Simulation summary

* half-Heusler ErNiBi (space group F-43m): Boltzmann equation in r2SCAN relative coherence contribution to the lattice thermal conductivity at room temperature (BTE, r2SCAN) 0.55 %, r2SCAN Boltzmann-transport lattice thermal conductivity anisotropy (highest/lowest direction) at room temperature 1.00, lowest directional κL at room temperature (r2SCAN, phonon BTE) 11.90 W m⁻¹ K⁻¹, r2SCAN Boltzmann-equation mean phonon linewidth relative to frequency at room temperature 0.74 %, average κL (r2SCAN, 300 K) 11.9 W m⁻¹ K⁻¹
* In1 S6 Y3 (space group Pnnm, #58): Boltzmann equation in r2SCAN relative coherence contribution to the lattice thermal conductivity at room temperature (BTE, r2SCAN) 23.55 %, lattice thermal conductivity anisotropy κ_max/κ_min at room temperature (r2SCAN) 2.54, κ_lat along the lowest-conductivity axis (T = 300 K, r²SCAN) 1.03 W m⁻¹ K⁻¹, mean relative phonon linewidth at room temperature (r2SCAN) 2.7 %, mean κ_lat at room temperature obtained by solving the phonon Boltzmann equation with r2SCAN force constants 1.59 W m⁻¹ K⁻¹
* Al5 As3 Se3 (space group Pmm2, #25): Boltzmann equation in r2SCAN+rVV10 relative coherence contribution to the lattice thermal conductivity at room temperature (BTE, r2SCAN) 0.57 %, r2SCAN Boltzmann-transport lattice thermal conductivity anisotropy (highest/lowest direction) at room temperature 2.44, lowest directional κL at room temperature (r2SCAN, phonon BTE) 9.78 W m⁻¹ K⁻¹, r2SCAN Boltzmann-equation mean phonon linewidth relative to frequency at room temperature 0.48 %, mean phonon thermal conductivity κph at room temperature calculated using r2SCAN with van der Waals corrections 15.6 W m⁻¹ K⁻¹
* Lu2O3 (space group Ia-3): Boltzmann equation in r2SCAN relative coherence contribution to the lattice thermal conductivity at room temperature (BTE, r2SCAN) 7.67 %, r2SCAN Boltzmann-transport lattice thermal conductivity anisotropy (highest/lowest direction) at room temperature 1.00, lowest directional κL at room temperature (r2SCAN, phonon BTE) 13.79 W m⁻¹ K⁻¹, r2SCAN Boltzmann-equation mean phonon linewidth relative to frequency at room temperature 1.25 %, average κL (r2SCAN, 300 K) 13.8 W m⁻¹ K⁻¹ [experiment: thermal conductivity = 12.6 W/(m K) (bixbyite)]
* Hf3SnO8 (space group P2): Boltzmann equation in r2SCAN relative coherence contribution to the lattice thermal conductivity at room temperature (BTE, r2SCAN) 2.69 %, r2SCAN Boltzmann-transport lattice thermal conductivity anisotropy (highest/lowest direction) at room temperature 1.55, lowest directional κL at room temperature (r2SCAN, phonon BTE) 8.49 W m⁻¹ K⁻¹, r2SCAN Boltzmann-equation mean phonon linewidth relative to frequency at room temperature 1.28 %, mean κ_lat at room temperature obtained by solving the phonon Boltzmann equation with r2SCAN force constants 11.41 W m⁻¹ K⁻¹, mean phonon thermal conductivity κph at room temperature and 20 nm grain size calculated with the r2SCAN functional 4.23 W m⁻¹ K⁻¹
* ordered Hg0.5Zn0.5S (space group P3m1, #156): Boltzmann equation in r2SCAN relative coherence contribution to the lattice thermal conductivity at room temperature (BTE, r2SCAN) 5.00 %, r2SCAN Boltzmann-transport lattice thermal conductivity anisotropy (highest/lowest direction) at room temperature 1.60, lowest directional κL at room temperature (r2SCAN, phonon BTE) 1.44 W m⁻¹ K⁻¹, r2SCAN Boltzmann-equation mean phonon linewidth relative to frequency at room temperature 4.00 %, mean κ_lat at room temperature obtained by solving the phonon Boltzmann equation with r2SCAN force constants 2.01 W m⁻¹ K⁻¹, mean phonon thermal conductivity κph at room temperature and 20 nm grain size calculated with the r2SCAN functional 1.1 W m⁻¹ K⁻¹
* Be2 Te3 Zn1 (space group Cc, #9): Boltzmann equation in r2SCAN relative coherence contribution to the lattice thermal conductivity at room temperature (BTE, r2SCAN) 0.58 %, r2SCAN Boltzmann-transport lattice thermal conductivity anisotropy (highest/lowest direction) at room temperature 1.16, lowest directional κL at room temperature (r2SCAN, phonon BTE) 16.06 W m⁻¹ K⁻¹, r2SCAN Boltzmann-equation mean phonon linewidth relative to frequency at room temperature 0.53 %, average κL (r2SCAN, 300 K) 17.47 W m⁻¹ K⁻¹
* Dy3 Ga1 O6 (space group Cmc21, #36): Boltzmann equation in r2SCAN relative coherence contribution to the lattice thermal conductivity at room temperature (BTE, r2SCAN) 5.73 %, r2SCAN Boltzmann-transport lattice thermal conductivity anisotropy (highest/lowest direction) at room temperature 1.49, κ_lat along the lowest-conductivity axis (T = 300 K, r²SCAN) 4.88 W m⁻¹ K⁻¹, r2SCAN Boltzmann-equation mean phonon linewidth relative to frequency at room temperature 1.83 %, mean κ_lat at room temperature obtained by solving the phonon Boltzmann equation with r2SCAN force constants 5.93 W m⁻¹ K⁻¹